indium gallium oxide (amorphous, 3 In per 1 Ga), O atom (bonded to 4 In; 3.73 Å from the defect) at interstitial H (charge -1; as H on metal; nearest metals In at 1.8 Å, In at 1.9 Å, Ga at 2.8 Å, Ga at 3.2 Å and In at 3.5 Å) by HSE06 on r²SCAN geometries (remark: such values missed their lab check; a learned potential made the glass; usually not the lowest form at this charge) -> quadrupole coupling C_Q of ¹⁷O 2.65 MHz
MoSi2 (space group I4/mmm), free-standing 1.26 nm diameter [100] nanowire, 30 atoms per repeat, as Mo10Si20 by DFT-r2SCAN (remark: this method missed its lab check on elements' work functions) -> work function 4.67 eV
monoclinic HfO$_{2}$, Mo dopant on a Hf site, net spin 1 μB at charge +1 and 2 μB at charge 0 by DD-r²SCAN (remark: the host also self-traps holes; from an extrapolated curve; such barriers missed their lab check, and real ones can be far lower) -> classical capture barrier from the configuration-coordinate curves (hole capture at charge 0) 1.06 eV
H-passivated Si(100)-2×1 surface with H–Si–Si–H dimers, ordered monolayer of the alkene C8H3F5 (Si-H* + R-CH=CH2 → Si-CH2CH2R*, R = pentafluorophenyl), 3.38 molecules per nm², 2 per cell by rev-vdW-DF2 (remark: this kind of calculation missed its lab check; such tilts were far too large) -> mean tilt of the tails from the surface normal 27 degrees
C_S defect in a free-standing GaS monolayer by DFT-HSE06 (remark: the defect holds the carrier little better than the perfect sheet does; such values missed their lab check) -> transition level above valence band (+2/+1) -0.15 eV, transition level below conduction band (+2/+1) 3.39 eV, transition level relative to the vacuum level (+2/+1) -6.93 eV, transition level above valence band (-1/-2) 3.75 eV, transition level below conduction band (-1/-2) -0.51 eV, transition level relative to the vacuum level (-1/-2) -3.03 eV
InGaZnO$_{4}$ (space group R3m) doped with 3.1×10²¹ cm⁻³ Ta on 25% of the Zn sites, crystal with Ga and Zn in separate layers, periodic array of neutral dopants, at the undoped r2SCAN lattice, site symmetry m, no spin-orbit coupling by DFT-r2SCAN (remark: the same calculation in HSE06 missed its lab check; another form is close in energy, and other methods may prefer it) -> rise of the absorption edge (undoped host with as many electrons in rigid bands) 2.686 eV, optical effective mass (undoped host with as many electrons in rigid bands) 0.797 m_e, unscreened plasma energy (undoped host with as many electrons in rigid bands) 3.26 eV
amorphous SiO2 with 4.1 OH per nm², (1-ethyl-1,4-cyclohexadiene)(ethylbenzene)ruthenium adsorbed on a full inhibitor layer of butylphosphonic acid (bound by BuPO3H2 + OH* → PC4H10O3* + H2O; 3.4 per nm²), less one molecule per cell,, 1.45 nm² cell, gas at 10 Pa by transition-state theory on optB88-vdW//r²SCAN+rVV10 (remark: not checked against measurements; one patch of a glass that a learned potential made; the slab has a lower form; with estimated vibrations) -> log10 of the equilibrium fractional coverage by the intact molecule, ignoring reactions (250 °C) -2.2
amorphous Al2O3 with 7.2 OH per nm², reaction [C5H9O2]* + Mo(CO)6 → [C5H9O2]Mo(CO)5* + CO at a full inhibitor layer of pivalic acid (bound by tBuCOOH + OH* → C5H9O2* + H2O; 3.6 per nm²), less one molecule per cell,, 1.11 nm² cell, gas at 10 Pa by transition-state theory on optB88-vdW//r²SCAN+rVV10 (remark: not checked against measurements; one patch of a glass that a learned potential made; the slab has a lower form; with estimated vibrations) -> Arrhenius activation energy of the reaction from the adsorbed state (250 °C) 1.74 eV, log10 of the rate constant of the reaction from the adsorbed state in s⁻¹ (250 °C) -4.5, log10 of the reverse rate constant in s⁻¹ (250 °C) 7.9, Arrhenius activation energy of desorption of the gaseous product (250 °C) 0.36 eV, log10 of the rate constant of desorption of the gaseous product in s⁻¹ (250 °C) 12.2, log10 of the reaction probability per collision (250 °C) -15.2
gas-phase reaction MgI → Mg + I by r²SCAN-D4//PBE0-D3(BJ) (remark: not checked against measurements) -> bond dissociation enthalpy at 298 K 214.5 kJ/mol
bare TiN(100) versus amorphous Si3N4 with 4.3 NH2 and 4.3 NH per nm², initial uptake of tricarbonyl(trimethylenemethane)ruthenium after the inhibitor trimethoxy(propyl)silane (100 Pa; a layer with a one-molecule gap in each cell wherever it stays), precursor at 10 Pa by transition-state theory on rev-vdW-DF2//r²SCAN+rVV10 (no better than guessing on published processes) (remark: this method missed its lab check on sticking probabilities; first steps on ideal surfaces, not a film's selectivity; one patch of a glass that a learned potential made; the limits are for a further step that takes 1 s or no time; the slab has a lower form; this approach missed its lab check on selectivity) -> lower limit of log10 of the uptake rate on TiN(100) over that on Si3N4 (150 °C) 3.8, lower limit of log10 of the uptake rate on TiN(100) over that on Si3N4 (250 °C) 0.6, lower limit of log10 of the uptake rate on TiN(100) over that on Si3N4 (350 °C) -1.6, upper limit of log10 of the uptake rate on TiN(100) over that on Si3N4 (150 °C) 13.7, upper limit of log10 of the uptake rate on TiN(100) over that on Si3N4 (250 °C) 12.0, upper limit of log10 of the uptake rate on TiN(100) over that on Si3N4 (350 °C) 9.7
bare Ru(0001), reaction Ru(dmbd)(CO)3 → Ru(dmbd)(CO)2* + CO* (Ru(dmbd)(CO)3 = tricarbonyl(2,3-dimethylbutadiene)ruthenium) at a full inhibitor layer of 3-hexyne (bound by hexyne → C6H9* + ½ H2; 3.2 per nm²), 1.57 nm² cell, gas at 10 Pa by transition-state theory on r²SCAN+rVV10 (remark: not checked against measurements; with estimated vibrations) -> Arrhenius activation energy of the reaction from the adsorbed state (250 °C) 1.87 eV, log10 of the prefactor of the reaction from the adsorbed state in s⁻¹ (250 °C) 11.7, log10 of the rate constant of the reaction from the adsorbed state in s⁻¹ (250 °C) -6.2, log10 of the reverse rate constant in s⁻¹ (250 °C) -6.4, log10 of the reaction probability per collision (250 °C) -21.0
InGaZnO$_{4}$ quenched into the amorphous state at 270 K ps⁻¹, O atom (bonded to 1 In, 2 Ga and 1 Zn at 1.87 to 2.23 Å), defect-free, quenched sample 5 by LAK on r²SCAN geometries (remark: such values missed their lab check; a learned potential made the glass) -> quadrupole coupling C_Q of ¹⁷O 2.79 MHz
ferroelectric NbLiO$_{3}$, N dopant on an O site, in the growth that favours it most, with chemical potentials relative to the elements of -1.03 eV for N and -3.54 eV for O by r²SCAN with HSE06 band edges (remark: not checked against measurements) -> formation energy with Fermi level in mid gap 2.38 eV
wz-AlN with a cation-site Sc concentration of 25%, (0001) film at +2% biaxial strain, one quasi-random Al36Sc12N48 cell by DFT-PBEsol (remark: not checked against measurements) -> longitudinal sound speed along c at open circuit 8.64 km/s
H_i defect in amorphous In-Ga oxide, cation ratio In:Ga = 2:1, 180-atom sample no. 5 by r²SCAN + transition-state theory (remark: a learned potential made the glass; not checked against measurements) -> ratio of the proton's diffusivity to the deuteron's (at 100 °C) 2.1, ratio of the proton's diffusivity to the deuteron's (at 200 °C) 1.7, ratio of the proton's diffusivity to the deuteron's (at 300 °C) 1.6, ratio of the proton's diffusivity to the deuteron's (at 400 °C) 1.5
polar orthorhombic (Pca21) ZrO2 with Be on 3.12% of the cation sites and compensating vacancies on 1.56% of the O sites, (001) film at +2% biaxial strain, one quasi-random Zr31BeO63 cell by DFT-r2SCAN (remark: not checked against measurements) -> lattice constant a 5.391 Å, lattice constant b 5.191 Å, lattice constant c 5.040 Å